DFT results

Ge2Se [Cmcm]
functional: r2SCAN+D4
shear modulus G: 24 GPa
Young's modulus: 58 GPa

Zr6O2N [P-31m]
functional: DFT-r2SCAN
shear modulus G: 84 GPa
Young's modulus: 217 GPa

ordered BaGe2.5Si1.5O9 [P-6]
functional: DFT-r2SCAN
shear modulus G: 61 GPa
Young's modulus: 157 GPa

SmCuS2 [P21/c]
functional: DFT-r2SCAN
shear modulus G: 44 GPa
Young's modulus: 112 GPa

Pd5Se2 [C2/c]
functional: r2SCAN+rVV10
shear modulus G: 28 GPa
Young's modulus: 78 GPa

LiCrMo2O8 [P-1]
functional: r2SCAN+U
shear modulus G: 32 GPa
Young's modulus: 82 GPa

Ti3Ga3Al2 [Pmmm]
functional: DFT-r2SCAN
shear modulus G: 81 GPa
Young's modulus: 198 GPa

ScRh16Pt7 [Cm]
functional: DFT-r2SCAN
shear modulus G: 130 GPa
Young's modulus: 335 GPa

La4N3 [R-3m]
functional: r2SCAN+D4
shear modulus G: 23 GPa
Young's modulus: 63 GPa

NiRh2 [Immm]
functional: DFT-r2SCAN
shear modulus G: 114 GPa
Young's modulus: 295 GPa

Sr4Sn3O10 [I4/mmm]
functional: DFT-r2SCAN
shear modulus G: 87 GPa
Young's modulus: 218 GPa

Zr2TaC2 [C2/c]
functional: DFT-r2SCAN
shear modulus G: 130 GPa
Young's modulus: 318 GPa

nickel tantalate (NiTa2O6) [P-1]
functional: r2SCAN+U
shear modulus G: 53 GPa
Young's modulus: 133 GPa

L12 La3In [Pm-3m]
functional: r2SCAN+rVV10
shear modulus G: 23 GPa
Young's modulus: 57 GPa

MnPd14Sb [P4/mmm]
functional: DFT-r2SCAN
shear modulus G: 45 GPa
Young's modulus: 124 GPa

Ca12Fe8Zr7TiSi4O48 [P-1]
functional: r2SCAN+U
shear modulus G: 66 GPa
Young's modulus: 169 GPa